PBEsol run on Ga2Al3N3P2 (#160), S_P (next to 1 Al and 3 Ga), site fraction 1/8 finished: substitution energy = -0.68 eV
PBEsol run on HfZr2N (#166), F_N, site fraction 1/7 finished: substitution energy = 0.40 eV
r2SCAN+SOC run on L10 NbIr, Re_Ir, site fraction 1/16 (remark: doubtful: it includes the strain energy of another functional's geometry) finished: substitution energy = 1.67 eV
r2SCAN run on A15 Mo3Ir, Ga_Ir, site fraction 1/8 finished: substitution energy = -0.37 eV
r2SCAN run on VNb4O12 (#1), Mo_Nb (site 2 of 4), site fraction 1/8 (remark: doubtful: the cell isn't fully relaxed) finished: substitution energy = 3.18 eV
r2SCAN run on Zr2Ti3Si4 (P21/c), Ge substituting for Si (next to 1 Si, 5 Ti and 3 Zr), 1 in 16 finished: substitution energy = 0.23 eV
LDA run on SrRu2Ge2 (#139), As_Ge, site fraction 1/10 (remark: doubtful: it includes the strain energy of another functional's geometry) finished: substitution energy = -0.51 eV
SevenNet-0 (machine-learned potential) run on Zr6NO (R-3), Se substituting for N, 1 in 4 finished: substitution energy = 1.99 eV
mBEEF run on LiMn3S4F2 (#164), P_S (3-fold site), site fraction 1/12 (remark: doubtful: it includes the strain energy of another functional's geometry) finished: substitution energy = 1.74 eV
r2SCAN+SOC run on Hf3Ti7Ga3Sb3 (#189), As_Sb, site fraction 1/6 (remark: doubtful: it includes the strain energy of another functional's geometry) finished: substitution energy = -1.14 eV
SG4 run on CsPO2H2 (#62), Sb_P, site fraction 1/8 finished: substitution energy = 4.18 eV
PET-OMat-S (machine-learned potential) run on TaNb3As2P2 (#1), Mo_Nb (next to 2 As and 4 P), site fraction 1/9 finished: substitution energy = 0.95 eV
r2SCAN+SOC run on NbW2Mo (#216), Ti_W (next to 4 Mo and 4 W), site fraction 1/16 finished: substitution energy = 0.01 eV
r2SCAN-L run on 1T-TiS2, Rh_Ti, site fraction 1/9 (remark: doubtful: it includes the strain energy of another functional's geometry) finished: substitution energy = 3.37 eV
PBEsol run on LuMoO4 (#15), La_Lu, site fraction 1/4 finished: substitution energy = 0.29 eV
PET-OMAD-S (machine-learned potential) run on MgZnO2 (#156), Sn_Zn, site fraction 1/9 finished: substitution energy = 1.72 eV
PET-OMat-S (machine-learned potential) run on TiNb2Cu (#99), Mo_Ti, site fraction 1/8 finished: substitution energy = 0.27 eV
PBEsol run on NaAuGe (#44), Zn_Au, site fraction 1/8 finished: substitution energy = 0.40 eV
r2SCAN+rVV10+SOC run on Sc5Fe2Cu (#69), Ag_Cu, site fraction 1/4 (remark: doubtful: it includes the strain energy of another functional's geometry) finished: substitution energy = -0.15 eV
MACE-MPA-0 (machine-learned potential) run on Mn4CrSe8 (#166), Co_Mn (site 1 of 2), site fraction 1/8 finished: substitution energy = 1.07 eV
LDA run on MoSi2-type Au2Al (#139), Cd_Al, site fraction 1/16 (remark: doubtful: it includes the strain energy of another functional's geometry) finished: substitution energy = 1.03 eV
HSE06 run on In5AlSb6 (#156), Te_Sb (site 4 of 6), site fraction 1/18 (remark: doubtful: it includes the strain energy of another functional's geometry) finished: substitution energy = 0.45 eV
PBEsol run on CdHgTe2 (#152), In_Hg, site fraction 1/9 finished: substitution energy = 0.11 eV
MACE-MPA-0 (machine-learned potential) run on Gd4RhIn (#216), Ge_In, site fraction 1/4 finished: substitution energy = -0.15 eV
r2SCAN run on Y5Si3 (#193), La_Y (8-fold site), site fraction 1/20 finished: substitution energy = 0.52 eV
MS0 run on Bi4Sb2S2Te7 (#1), Sn_Bi (site 3 of 4), site fraction 1/8 (remark: doubtful: it includes the strain energy of another functional's geometry) finished: substitution energy = 0.20 eV
r2SCAN run on Zr5Te6 (#164), Y_Zr (site 1 of 4), site fraction 1/15 finished: substitution energy = -0.67 eV
r2SCAN run on Ni2In3 (#164), Pt_Ni, site fraction 1/12 finished: substitution energy = -0.83 eV
r2SCAN run on Ag6InAl (#123), Pt_Ag (next to 8 Ag, 2 Al and 2 In), site fraction 1/24 finished: substitution energy = -0.93 eV
PET-OMAD-S (machine-learned potential) run on Cu2HfS2Se (#2), As_Se, site fraction 1/4 finished: substitution energy = 1.09 eV
LDA run on Zr2S3Se (#12), P_Se, site fraction 1/6 (remark: doubtful: it includes the strain energy of another functional's geometry) finished: substitution energy = 2.11 eV
PET-OMat-S (machine-learned potential) run on Zn4S3Se (#186), Bi_Se, site fraction 1/6 finished: substitution energy = 3.12 eV